Computed values

Within RPA@r²SCAN, Ti2VC2N (C2/m) (remark: doubtful: the cell and its end members may not have kept one structure) is found to have a Ti3C2N–V3C2N mixing energy (Immm endmembers as reference) of 8.186 meV atom⁻¹.